Calculated properties

When a (001) film of NdTe (about 10 Å thick, with La for the outermost Nd) is calculated with GGA-PBEsol (remark: doubtful), the electronic density of states near the Fermi level (within about 0.2 eV) is 1.430 states/eV per atom.

We ran r2SCAN+D3(BJ)-ATM on the (100) surface of Nb2Ti3C5 (C2/m) (8.9 Å film) and found that its electronic density of states near the Fermi level (within about 0.2 eV) is 0.319 states/eV per atom.

We ran MACE-MPA-0 (machine-learned potential) on the (10-10) surface of SnTe (P63/mmc) (11.2 Å film) and found that its surface formation energy is 0.2 J/m2.

We ran MS-B86bl on tetragonal Sc2CoAl4Ge2 (scandium cobalt aluminum germanide) (No. 139) and found that its calculated band-gap energy is 0.0 eV.

When tetragonal La2InSi2 (lanthanum indium silicide) (No. 127) is calculated with r²SCAN, the electronic density of states near the Fermi level (within about 0.4 eV) is 0.438 states/eV per atom.

We ran HSE on orthorhombic Hf-Ru-Al compound Hf3Ru4Al (No. 47) and found that its calculated band-gap energy is 0.0 eV.

We ran GGA-PBEsol on orthorhombic Ti-Ag-Au compound Ti6Ag3Au5 (No. 38) and found that its electronic density of states near the Fermi level (within about 0.4 eV) is 0.651 states/eV per atom, its spin polarisation of the electronic states near the Fermi level is 7.72 %, its largest atomic spin magnetic moment is 0.270 μB and its energy relative to the composition-weighted average of Ti3Au4 and Ti3Ag4 in their I4/mmm forms is -8.453 meV per atom.

We ran HSE06+D3(BJ) on Sb substituting for Sn (site 1 of 7) in CdSn7O8 (P4mm) (1 in 14) and found that its energy of substitution is 1.1 eV.

When the (100) surface of Zr4NiGe (I422) (13.0 Å film) is calculated with HSE, the work function φ is 2.9 eV.

When the (010) surface of Cs2SrSn2Se4 (C2/m) (8.5 Å film) is calculated with HSE, the ⟨dNN⟩ is 2.797 Å, the extent of the slab's atomic coordinates along the surface normal is 8.021 Å and the minimum interatomic distance is 2.517 Å.

We ran HSE12 on neutral V_Cu in rhombohedral Y-Rh-Cu compound Y2Rh3Cu (No. 166) (simulation box of 24 atoms) and found that its electronic density of states near the Fermi level (within about 0.4 eV) is 0.516 states/eV per atom.

We ran HISS on a (10-10)-oriented slab of Hf2Co3Ge (hafnium cobalt germanide) (thickness ≈ 9 Å, indices referred to the ordered cell, Mn substituted for the outermost Co) and found that its calculated band-gap energy is 0.0 eV.

When a (1 0 0) slab of tetragonal ScZrS (scandium zirconium sulfide) (No. 129) (3.6 Å thick) is calculated with HSE (remark: doubtful: it includes the strain energy of another functional's geometry), the surface formation energy is 1.4 J/m2.

We ran MS-B86bl on the (0 0 1) triclinic Au-Ag-In compound Au3Ag2In2 surface (No. 2) (6.6 Å thick) (remark: doubtful: it includes the strain energy of another functional's geometry) and found that its surface formation energy is 0.8 J/m2.

We ran GLLB-SC on orthorhombic CaMgC3 (calcium magnesium carbide) (No. 31) and found that its electron effective mass is 0.61 m_e.

When Bi_Hf in orthorhombic hafnium pentatelluride (No. 63) (1/6 substitution) is calculated with r2SCAN+rVV10 (remark: doubtful), the energy of substitution is 3.5 eV.

When a (1 1 1) slab of cubic Mg2Sc6O (magnesium scandium oxide) (No. 225) (15.6 Å thick) is calculated with HSE, the work function φ is 3.9 eV.

When trigonal TaTi2SiC4 (No. 156) is calculated with r²SCAN, the ΔEf is -0.2 eV per atom.

We ran HSE on In3GaAl6As6Sb4 (C2) and found that its ΔEf is -0.4 eV per atom.

We ran r2SCAN+SOC on the (001) surface of NbAu2 (Cmcm) (9.6 Å film) (remark: doubtful: the cells may differ in a second way, such as a distortion that only some of them made, so their differences needn't come from the stated change) and found that its work function φ is 4.9 eV.

When neutral Ag_Mo in rhombohedral Nb-Mo-Ag-Al compound Nb3Mo3AgAl (No. 146) (32-atom cell, μi = μi(pure element)) is calculated with HSE (remark: doubtful: it includes the strain energy of another functional's geometry), the formation energy is 0.4 eV.

When Ni_Ru (next to 6 Ru and 8 Zr) in tetragonal Zr-Ru-In compound Zr2Ru3In (No. 123) (1/12 substitution) is calculated with r²SCAN, the energy of substitution is 0.6 eV.

When orthorhombic Ca2ZnO3 (calcium zinc oxide) (No. 36) is calculated with GGA-PBEsol (remark: without LO-TO splitting), the highest phonon wavenumber at q = 0 (without LO–TO splitting) is 534 1/cm.

We ran r²SCAN on Ag_Cd in Sr2PbO4-type dicadmium stannate (1/8 substitution) and found that its net spin magnetisation per cell is 1 μB and its largest atomic spin magnetic moment is 0.421 μB.